Relaxed structures from a DFT study of amorphous Ti60Al15C25; melt-quenched

They can include metastable forms, forms that only their symmetry keeps from distorting, and reference structures, such as a clean host or a free molecule. Many lattices were held, and may come from another functional. Learned potentials proposed many of the starting structures, and made any amorphous part.

A cell of the glass (21 Al, 35 C and 84 Ti atoms), relaxed in PBEsol with its volume free:
140
Lattice="12.4352 0 0 0 12.4352 0 0 0 12.4352" pbc="T T T"
Ti 1.002 7.795 0.137
Ti 9.939 1.442 0.197
Ti 6.967 1.501 0.204
Ti 10.624 8.127 0.217
Al 0.732 10.404 0.429
C 4.688 0.879 0.479
C 2.041 6 0.535
Al 6.155 9.598 0.637
Ti 3.506 9.13 0.796
C 9.485 9.857 0.767
Ti 2.769 4.133 0.919
C 6.926 3.438 1.096
C 10.146 3.411 1.097
Ti 8.179 11.46 1.172
Ti 2.653 1.406 1.275
Al 5.5 7.132 1.31
Ti 10.078 5.508 1.428
Al 0.023 0.128 1.743
C 8.493 0.973 1.671
Ti 12.102 2.814 1.737
Ti 0.315 5.619 1.675
Ti 5.18 11.835 1.814
Ti 5.197 2.497 2.002
Al 7.228 5.281 1.965
Ti 8.214 8.735 2.085
Ti 2.904 6.845 2.206
Ti 8.569 2.906 2.291
Ti 2.603 11.011 2.364
Ti 10.668 10.311 2.458
C 6.851 10.456 2.477
C 3.33 2.836 2.742
Ti 1.073 8.83 2.757
Al 10.037 0.497 2.881
C 3.078 8.904 3.021
Ti 4.255 4.908 3.123
Ti 11.034 7.837 3.078
Ti 5.103 9.303 3.143
Al 7.05 0.958 3.179
C 10.929 5.849 3.364
Ti 1.508 3.426 3.487
C 4.21 11.28 3.597
Ti 8.77 6.534 3.797
C 9.209 8.82 3.809
Ti 3.234 0.684 3.913
C 11.942 9.573 3.94
Ti 10.305 3.995 4.065
Ti 8.496 10.914 4.109
Al 0.587 6.355 4.253
Al 6.035 6.798 4.266
Ti 0.468 11.378 4.324
Ti 11.984 1.549 4.457
Ti 7.131 4.129 4.7
Ti 4.166 3.028 4.84
Ti 3.001 7.628 4.814
Ti 5.823 11.444 4.83
C 7.58 0.214 4.909
Ti 9.07 1.653 5.242
Ti 2.99 10.508 5.17
Al 2.509 4.995 5.326
C 8.937 5.095 5.296
C 1.989 0.01 5.434
Ti 0.701 8.876 5.47
Ti 10.452 9.065 5.471
Ti 10.666 6.329 5.585
C 10.804 2.743 5.682
Al 5.114 8.786 5.74
Ti 7.814 8.841 5.657
Ti 6.301 1.581 5.929
Ti 1.718 2.007 6.044
Ti 12.39 4.081 5.972
C 9.166 10.526 6.077
C 5.613 3.558 6.184
Al 10.722 11.816 6.256
Ti 4.883 5.459 6.561
Ti 7.882 6.292 6.632
Ti 3.709 0.428 6.836
Ti 7.786 11.783 6.798
C 5.69 12.224 6.78
Ti 9.715 4.037 6.967
Ti 0.936 6.649 6.996
C 9.197 7.897 7.021
Ti 1.048 11.688 7.223
Ti 11.486 1.751 7.374
C 3.066 10.954 7.399
Al 7.083 3.753 7.48
C 0.682 3.005 7.615
Ti 2.572 9.001 7.646
Ti 5.061 10.521 7.644
Ti 2.251 4.361 7.849
Al 12.181 9.234 7.855
Al 8.665 1.558 8.016
Ti 4.556 2.956 7.979
Al 5.602 7.821 7.985
Ti 9.502 9.918 8.016
Ti 10.607 6.776 8.096
C 4.119 4.945 8.47
Ti 5.861 0.518 8.744
C 3.827 1.143 8.871
Ti 1.775 1.74 8.892
Ti 12.214 4.368 8.928
C 1.263 5.864 8.934
C 10.241 4.789 8.957
Ti 3.188 6.676 9.089
Ti 8.11 7.817 9.115
Ti 8.307 5.166 9.287
Al 7.14 10.422 9.257
Ti 11.133 12.095 9.345
C 0.894 12.334 9.312
Ti 3.053 11.715 9.384
Ti 5.79 5.676 9.551
Ti 10.033 2.867 9.915
Ti 0.471 7.547 9.865
Ti 6.964 2.857 10.082
Ti 10.655 8.963 10.053
C 9.575 10.819 10.124
Ti 0.652 10.403 10.16
Ti 8.355 0.133 10.435
Al 3.621 4.249 10.394
Al 2.937 9.045 10.518
Ti 5.577 8.468 10.594
C 6.33 0.964 10.681
Ti 10.418 5.969 10.773
C 7.084 4.858 10.946
Ti 4.298 1.62 10.995
C 9.243 7.723 10.988
C 8.576 2.09 11.24
Ti 1.152 5.448 11.151
Ti 5.714 11.572 11.324
Ti 0.592 0.427 11.386
Al 1.603 2.812 11.392
Ti 8.352 9.573 11.42
C 12.091 9.165 11.53
Ti 3.626 6.701 11.825
Ti 7.609 6.722 11.845
Ti 10.717 11.009 11.932
Ti 8.515 3.943 12.145
Ti 11.578 3.864 12.05
Al 3.129 11.707 12.122
Ti 5.646 4.479 12.312
C 11.7 6.091 12.404

A cell of the glass (21 Al, 35 C and 84 Ti atoms), relaxed in PBEsol with its volume free:
140
Lattice="12.4308 0 0 0 12.4308 0 0 0 12.4308" pbc="T T T"
C 0.666 8.653 0.033
Ti 3.102 3.294 0.127
C 11.672 4.698 0.114
Ti 9.574 8.111 0.064
C 6.779 2.403 0.41
Ti 1.946 10.58 0.384
C 7.872 11.993 0.44
C 9.887 1.981 0.451
C 1.098 2.9 0.639
Ti 3.764 0.465 0.737
C 2.888 5.331 0.833
Ti 4.66 6.662 0.966
Ti 2.236 7.812 0.98
Ti 4.795 10.039 1.34
C 1.804 0.002 1.369
Ti 10.433 5.558 1.448
Ti 6.427 0.519 1.46
Ti 8.475 3.162 1.472
Ti 0.896 4.919 1.46
Ti 11.586 2.733 1.578
C 3.875 2.339 1.84
C 5.561 4.999 1.771
Ti 11.937 8.124 1.823
Ti 10.375 10.295 1.832
Ti 7.746 10.432 1.838
Ti 9.31 0.501 1.878
Ti 7.537 5.732 2.023
C 2.743 6.073 2.044
C 2.774 9.597 2.027
Ti 5.83 3.042 2.134
Ti 1.842 1.92 2.308
Ti 12.36 12.236 2.31
Ti 6.557 8.168 2.558
Ti 3.482 4.224 2.712
Al 9.294 7.875 2.724
C 11.668 4.565 2.816
Ti 2.856 11.475 2.943
C 12.426 1.678 3.293
C 9.022 2.225 3.312
Ti 4.412 1.075 3.398
Ti 3.918 8.602 3.453
Ti 1.184 9.603 3.5
Ti 5.316 5.84 3.675
Ti 9.986 4.057 3.817
Ti 1.934 6.679 3.774
C 0.143 7.907 3.871
Ti 7.352 1.051 3.988
Ti 5.755 10.815 4.047
Ti 0.436 3.616 4.247
Ti 11.526 6.147 4.196
Ti 10.665 1.328 4.324
Ti 9.148 11.347 4.275
Ti 10.893 8.929 4.612
Ti 8.256 6.337 4.721
C 3.861 6.937 4.746
Ti 1.161 0.682 4.754
Ti 7.9 3.491 4.817
Al 5.266 3.263 4.891
Ti 8.044 9.23 5.028
Al 11.842 11.274 4.986
Al 2.796 2.604 5.053
C 4.429 9.701 5.145
C 0.95 5.556 5.338
Al 5.658 7.874 5.302
C 10.005 5.414 5.584
Ti 2.679 10.899 5.676
Ti 3.181 5.259 5.781
Al 4.683 0.436 5.87
Ti 0.501 7.7 5.943
Ti 3.139 8.333 6.096
C 1.26 4.471 6.242
Al 10.556 3.007 6.324
Al 7.223 11.543 6.281
C 0.864 11.867 6.377
Al 8.964 0.924 6.576
Ti 6.052 5.127 6.737
Ti 10.071 7.27 6.65
C 11.415 8.865 6.716
Ti 11.832 5.239 6.877
Ti 5.375 9.928 6.966
Ti 9.82 10.202 6.975
Ti 11.583 0.374 7.2
Ti 6.834 2.547 7.193
Ti 0.849 2.655 7.152
Ti 7.411 7.715 7.189
Al 4.047 2.786 7.414
Ti 8.784 4.929 7.365
Ti 0.5 10.165 7.429
C 4.157 5.008 7.602
C 7.668 9.769 7.572
Ti 2.261 0.284 7.71
C 7.254 0.579 7.745
Ti 4.569 7.028 8.13
Ti 2.259 4.752 8.314
C 8.896 6.875 8.349
Al 1.842 7.485 8.259
C 7.008 4.328 8.39
Ti 5.186 12.394 8.419
Al 3.157 9.92 8.56
Ti 11.649 8.295 8.811
Ti 11.1 3.576 8.894
Ti 8.049 11.37 8.906
C 0.757 3.322 9.139
Ti 6.266 9.182 9.311
Al 10.798 11.068 9.305
Ti 5.112 4.278 9.382
Ti 7.186 6.224 9.395
Al 9.777 1.26 9.471
Al 0.278 5.868 9.506
Ti 9.022 8.752 9.451
C 4.829 10.68 9.523
Al 7.025 1.317 9.58
Al 0.137 1.369 9.552
Ti 2.653 2.384 9.717
Ti 10.072 6.115 9.825
Ti 8.087 3.715 9.994
Al 0.914 11.195 10.044
Ti 3.39 12.005 10.495
C 7.646 10.003 10.571
C 10.66 8.01 10.697
Ti 1.7 8.497 10.7
Al 5.079 6.759 10.783
Ti 4.266 9.319 11.148
Ti 0.535 3.752 11.189
Ti 2.599 5.722 11.172
C 3.245 1.463 11.44
Ti 5.316 1.895 11.42
Ti 6.191 11.398 11.356
Ti 10.271 3.596 11.598
Ti 11.599 9.691 11.626
C 3.393 7.543 11.671
Ti 9.074 10.883 11.69
Ti 8.268 1.296 11.806
Al 8.386 5.732 11.92
Ti 12.07 6.779 11.854
Ti 6.978 8.506 11.987
Ti 1.276 1.063 12.096
Al 11.061 0.387 12.162
Ti 6.161 4.413 12.207
C 4.083 11.082 12.192

A cell of the glass (21 Al, 35 C and 84 Ti atoms), relaxed in PBEsol with its volume free:
140
Lattice="12.4213 0 0 0 12.4213 0 0 0 12.4213" pbc="T T T"
Ti 0.094 1.64 0.02
C 8.814 2.341 0.137
Al 4.352 3.807 0.132
Ti 0.952 7.151 0.056
Ti 2.257 11.903 0.162
Ti 11.108 5.503 0.3
Al 11.108 8.686 0.35
Ti 5.094 1.161 0.369
Ti 6.964 10.749 0.391
Al 11.861 11.322 0.493
C 2.25 5.931 1.018
Ti 8.231 8.29 0.96
C 4.359 11.702 1.026
Al 2.462 2.099 1.24
Ti 6.935 3.45 1.358
C 6.225 8.829 1.383
Ti 7.952 0.872 1.503
Ti 10.074 3.03 1.579
Al 8.685 5.614 1.627
Ti 1.149 9.543 1.753
Ti 6.021 6.711 1.913
Ti 4.465 9.808 1.857
Ti 9.491 10.522 1.887
C 6.208 1.711 2.142
C 11.708 1.812 2.103
Al 0.272 3.608 2.117
Ti 3.21 7.439 2.099
C 7.593 11.391 2.271
Ti 3.192 4.718 2.373
Ti 0.578 0.209 2.603
Ti 0.794 6.316 2.634
Al 10.339 0.404 2.671
Ti 10.791 7.764 2.684
Ti 5.722 12.219 2.743
Ti 3.108 12.138 2.788
Ti 4.54 2.57 2.935
C 8.953 8.757 2.895
Ti 7.092 9.547 3.119
C 4.493 6.161 3.181
C 0.407 8.286 3.333
C 1.519 10.849 3.411
Ti 10.754 5.198 3.617
Ti 11.946 10.195 3.68
Al 2.051 2.084 3.936
Ti 8.231 6.987 3.928
Ti 8.704 3.991 4.099
Ti 6.845 2.036 4.206
Ti 11.376 2.267 4.217
Ti 8.077 11.874 4.233
Ti 5.139 7.833 4.275
Ti 2.176 9.015 4.335
Ti 5.797 4.984 4.59
Ti 3.001 6.275 4.638
C 10.244 7.077 4.557
C 6.175 0.08 4.768
Al 0.728 4.473 4.797
Al 4.743 10.683 4.785
C 5.115 2.953 4.883
Ti 9.513 9.356 4.852
Ti 12.22 7.36 5.074
Ti 4.332 1.005 5.234
C 7.799 5.49 5.331
Ti 1.543 11.705 5.276
Ti 10.874 12.032 5.376
Ti 3.349 3.775 5.6
C 4.714 6.45 5.922
C 8.845 11.429 5.996
Ti 9.004 1.366 6.078
Ti 9.674 6.038 6.23
C 11.177 1.428 6.297
Ti 0.825 1.831 6.296
Al 11.744 9.715 6.31
Ti 7.111 9.607 6.437
Ti 6.749 6.84 6.614
Ti 10.893 3.548 6.685
C 5.216 10.506 6.742
Ti 4.357 8.549 6.781
Ti 6.538 12.195 6.822
Ti 5.637 2.735 6.891
Ti 7.836 4.071 6.854
C 4.781 0.942 7.338
Ti 2.51 6.545 7.266
Al 1.206 4.137 7.431
Al 9.61 8.417 7.406
Ti 3.609 11.696 7.386
C 9.191 2.646 7.619
Ti 4.766 5.103 7.568
Ti 1.533 9.302 7.569
Ti 0.138 11.965 7.715
C 1.758 0.774 7.838
Ti 12.071 6.888 7.795
Ti 9.451 11.041 7.92
Ti 3.236 2.221 8.036
C 10.843 5.196 7.972
C 6.063 8.213 7.989
C 7.482 10.648 8.235
C 3.051 8.14 8.421
Al 7.59 1.812 8.516
C 1.224 5.715 8.616
Ti 10.31 1.185 8.66
Ti 5.561 10.144 8.808
Al 11.589 9.523 8.913
Ti 9.541 3.906 9.137
Ti 9.662 6.446 9.129
Al 7.129 5.691 9.197
Ti 7.621 8.667 9.247
C 0.917 10.652 9.249
Ti 0.516 2.063 9.307
Ti 4.728 7.182 9.302
Ti 5.216 0.743 9.438
C 4.031 11.447 9.435
Al 2.8 4.701 9.635
Ti 2.986 9.738 9.725
Ti 2.15 12.314 9.711
Ti 12.105 4.913 9.775
Ti 1.755 7.236 9.847
Ti 5.49 3.566 9.881
Ti 7.6 11.618 10.023
C 9.685 11.95 10.02
Ti 11.791 11.985 10.247
Al 11.518 7.492 10.571
C 10.241 5.086 10.849
C 6.496 9.892 10.766
Al 2.934 2.146 10.924
Ti 9.72 10.007 10.999
Ti 0.668 9.691 11.104
Ti 7.404 1.893 11.161
Ti 10.618 2.92 11.26
Ti 8.719 7.087 11.311
C 7.729 9.266 11.338
C 6.288 0.206 11.417
Ti 4.795 11.111 11.379
Ti 8.421 4.337 11.619
C 6.246 3.512 11.82
Ti 6.225 5.681 11.799
Al 3.623 6.342 11.906
Ti 5.684 8.346 11.853
Ti 9.76 0.407 11.97
Al 2.975 9.018 12.231
Ti 1.423 4.434 12.268
